First-principles data

At the r2SCAN level, RbBe2P3O10 in C2/c, no. 15 shows a mean Bader basin volume (Rb) of 27.3 Å³, a mean Bader basin volume (Be) of 1.4 Å³, a mean Bader basin volume (P) of 2.8 Å³ and a mean Bader basin volume (O) of 16.9 Å³.
According to r2SCAN+rVV10 shifted to the HSE06 gap, K2TlInSe4 in I-4, no. 82 has a refractive index at long wavelengths of 2.39, an electronic permittivity of 5.73, a refractive index at 589 nm of 2.71, a birefringence at long wavelengths of 0.209, a birefringence at 589 nm of 0.233 and an onset of direct absorption at 1 per μm of 1.76 eV.
According to r2SCAN+rVV10, Rb2Li2NpSe4 in C2/m, no. 12 has a distance to the next valence band of its spin of 0.05 eV.
At the r2SCAN level, CaMg3Rh4 in P4/mmm, no. 123 shows a bulk modulus of 108 GPa.
At the r2SCAN level, Y2MnAgC in P4/mmm, no. 123 shows a permittivity at 633 nm (ε1) of 3.6 and a permittivity at 633 nm (ε2) of 10.
At the r2SCAN+rVV10 level, Nd2BiN in P4/nmm, no. 129 shows a shear modulus of 26.5 GPa, a Young's modulus of 70.6 GPa, a Poisson ratio of 0.33, a density of 8.21 g/cm³, a hydrostatic bulk modulus of 68.6 GPa and a universal anisotropy index of 4.4.
According to r2SCAN+U, CrNpF6 in R-3, no. 148 has an energy of formation of -3.6 eV per atom.
At the HSE06 level, P3TeO9 in Cc shows a calculated least direct gap of 3.86 eV and a calculated band gap with spin-orbit coupling of 2.11 eV.
At the r2SCAN+rVV10 level, SrLa2Se3 in Immm shows a mean interband ε2 from 800 to 2500 nm of 6.5.
At the r2SCAN level, LaSe2F in Imma, no. 74 shows a field gradient Vzz (La) of 9.97 ×10²¹ V/m², a field gradient's asymmetry (La) of 0.99, a quadrupole coupling size (La) of 49.7 MHz, a highest NQR line (La) of 9.51 MHz, a field gradient Vzz (F) of -2.96 ×10²¹ V/m² and a field gradient's asymmetry (F) of 0.12.
According to r2SCAN+U, Sr3NiPtO6 in R-3c, no. 167 has a mean Bader charge (Sr) of 1.60 e, a mean Bader charge (Ni) of 1.23 e, a mean Bader charge (Pt) of 1.45 e and a mean Bader charge (O) of -1.25 e.
At the r2SCAN+U shifted to the HSE06 gap level, KSnMoF6 in P3 shows a refractive index at long wavelengths of 1.70, an electronic permittivity of 2.90, a refractive index at 589 nm of 1.74, a birefringence at long wavelengths of 0.071, a birefringence at 589 nm of 0.082 and a Abbe number of 27.
According to r2SCAN, Sc2CrAgC in P4/mmm, no. 123 has a mean interband ε2 from 800 to 2500 nm of 22.
According to r2SCAN+U, BiFeIrO6 in P-31c, no. 163 has a states at the Fermi level per eV per atom of its element (Bi 6s) of 0.014, a states at the Fermi level per eV per atom of its element (Bi 6p) of 0.027, a states at the Fermi level per eV per atom of its element (Fe 3d) of 0.074, a states at the Fermi level per eV per atom of its element (Ir 5d) of 1.16 and a states at the Fermi level per eV per atom of its element (O 2p) of 0.16.
According to HSE06, K3NdP2S8 in P2_1/c, no. 14 (remark: 4f levels left out) has a calculated least direct gap of 3.47 eV.
According to r2SCAN, Sr2LaGe6 in P6/mmm, no. 191 has a mean Bader charge (Sr) of 1.38 e, a mean Bader charge (La) of 1.50 e and a mean Bader charge (Ge) of -0.71 e.
According to r2SCAN+U+rVV10, KPbMnBr5 in C2/c has a hole mass (at 4° from c) of 0.78 m_e, a hole mass (along b) of 8.9 m_e and a hole mass (at 4° from the normal to the bc plane) of 12 m_e.
According to r2SCAN, MgRh2Bi in P4/mmm, no. 123 has a mean Bader charge (Mg) of 1.62 e, a mean Bader charge (Rh) of -0.90 e and a mean Bader charge (Bi) of 0.18 e.
According to r2SCAN, MoFeNi6 in P4/mmm, no. 123 has a states at the Fermi level per eV per atom of its element (Mo 4d) of 1.54, a states at the Fermi level per eV per atom of its element (Fe 3d) of 0.39 and a states at the Fermi level per eV per atom of its element (Ni 3d) of 0.54.
At the r2SCAN level, Zr2Pd2GaBi in I-42d shows an electron density of states mass of 0.88 m_e, an effective density of conduction states at 300 K of 2.1e+19 per cm³, a distance to the next conduction band of 0.00 eV, a hole mass of 0.94 m_e, a hole density of states mass of 2.7 m_e and an effective density of valence states at 300 K of 1.1e+20 per cm³.
At the r2SCAN+rVV10 level, KMgNpTe3 in P21/m shows an electron density of states mass of 1.2 m_e, an effective density of conduction states at 300 K of 3.2e+19 per cm³, a distance to the next conduction band of its spin of 0.07 eV, a hole mass of 3.6 m_e, a hole density of states mass of 3.0 m_e and an effective density of valence states at 300 K of 1.3e+20 per cm³.
At the r2SCAN level, ScIr2Al2 in P4/mbm, no. 127 shows a states at the Fermi level per eV per atom of its element (Sc 3d) of 0.82, a states at the Fermi level per eV per atom of its element (Ir 5d) of 0.32 and a states at the Fermi level per eV per atom of its element (Al 3p) of 0.22.
At the r2SCAN shifted to the HSE06 gap level, Cs2Li2PuO4 in C2/m, no. 12 shows a refractive index at 589 nm (nearly perpendicular to the ab plane) of 1.85, a refractive index at 589 nm (at 29° from a) of 1.93 and a refractive index at 589 nm (at 28° from b) of 1.93.
At the r2SCAN level, GaZrSe in I4/mmm, no. 139 shows an electrons per atom (filled shells, Se 4p) of 4.5 and a band centre from the Fermi level (filled shells, Se 4p) of -3.80 eV.
According to r2SCAN, Rb7N12Se in R-3, no. 148 has a volume of 22 Å³ per atom.
According to r2SCAN, Hf4InGaP2 in P-6m2, no. 187 has a states at Fermi level with spin-orbit coupling of 0.34 per eV per atom.
At the r2SCAN level, NbV5Sn2 in P-4m2, no. 115 shows a largest spin moment within a sphere of 1.42 μB, a mean spin splitting in the top 1 eV of filled states of 0.025 eV, a mean spin splitting in the bottom 1 eV of empty states of 0.035 eV and a best other order less best altermagnet of -7.3 meV per magnetic atom.
According to r2SCAN, Nb2TeO8 in C2/m, no. 12 has an electron density of states mass of 0.84 m_e, an effective density of conduction states at 300 K of 1.9e+19 per cm³, a distance to the next conduction band of 1.87 eV, a hole mass of 5.4 m_e, a hole density of states mass of 9.3 m_e and an effective density of valence states at 300 K of 7.1e+20 per cm³.
According to r2SCAN, NiAuZn3 in P2_1/m, no. 11 has a nearest neighbours (Ni–Zn) of 2.55 Å and a nearest neighbours (Au–Zn) of 2.61 Å.
According to r2SCAN, DyNi2Si2 in I4/mmm has an energy of formation of -0.9 eV per atom.
According to r2SCAN, 12R-Ba4ZrRu3O12 has a mean Bader charge (Ba) of 1.62 e, a mean Bader charge (Zr) of 2.61 e, a mean Bader charge (Ru) of 1.74 e and a mean Bader charge (O) of -1.19 e.
According to r2SCAN+rVV10, Sr2BiGaSe5 in Cmc2_1, no. 36 has a quadrupole coupling size (Ga) of 15.7 MHz and a highest NQR line (Ga) of 7.93 MHz.